Mg1 N1 Zr3 [Pm-3m, no. 221] by r²SCAN → shear modulus 70 GPa, Young's modulus 179 GPa
L21 Rh2MnGe by r²SCAN → net magnetic moment 1.25 μB per atom [lab value: saturation moment per atom 1.07 μB (L21, spontaneous magnetisation at 4.2 or 5 K)]
Ag2 Pt1 [P63/mmc, no. 194], face: (0 0 1) by r²SCAN → share of the equilibrium shape on {0001} 21 %
Cd1 Li2 O4 Si1 [I-42m, no. 121] by r²SCAN → density 4.23 g/cm³, cohesive energy 4.91 eV/atom